Calculated properties

trigonal Cu2Li4Se3 (P-3m1) was studied in r2SCANh, where its calculated least direct gap equals 2.30 eV and its density equals 4.27 g/cm³.

Within GGA-PBE, rhombohedral Ni15Fe2Y2 (R-3m) is found to have a volume of 13 Å³/atom.

Within r²SCAN, hexagonal Ga2Pd3Y (P6/mmm) is found to have a volume of 17 Å³/atom.

Within r²SCAN, CaBeIrO5 (C2/c) is found to have a volume of 11 Å³/atom.

Within r2SCAN+rVV10, monoclinic ZnCd2I6 (Pm) (ISPIN = 1) is found to have a volume of 36 Å³/atom.

Within r²SCAN, BaBe2Si2O7 (Pmn21) is found to have a magnetic moment of 0.0 μB/atom.

BaSm2O4 (Cmcm) was studied in HSE (remark: 4f levels left out), where its calculated band gap equals 4.2 eV.

monoclinic PaYO4 (C2/m) was studied in r²SCAN, where its density equals 8.23 g/cm³, its energy above competing phases equals -153 meV/atom and its cohesive energy equals 7.66 eV/atom.

orthorhombic Zr2Sc2O7 (Cmm2) was studied in r²SCAN, where its formation energy equals -3.6 eV/atom.

Within HSE, cubic InLiRb2F6 (Fm-3m) is found to have a calculated band gap of 7.8 eV.

LaYCl3 (C2/m) was studied in HSEsol, where its calculated least direct gap equals 0.94 eV, its density equals 4.00 g/cm³ and its energy above competing phases equals 45 meV/atom.

Within HSE, tetragonal ordered Mg0.5Cd0.5S (I-42d) is found to have a calculated least direct gap of 3.27 eV.

Within GGA-PBE, UAu2Be2 (Fmmm) is found to have a formation energy of -0.1 eV/atom.

Within HSE, ZrIBr (R3m) is found to have a calculated band gap of 1.1 eV.

Within r2SCAN+rVV10, monoclinic Bi3LuO4Se2 (Cm) is found to have a density of 9.56 g/cm³, an energy above competing phases of 60 meV/atom and a cohesive energy of 4.57 eV/atom.

tetragonal TcInO4 (I41/a) was studied in DD-r2SCANH with spin-orbit coupling, where its calculated band gap equals 1.1 eV.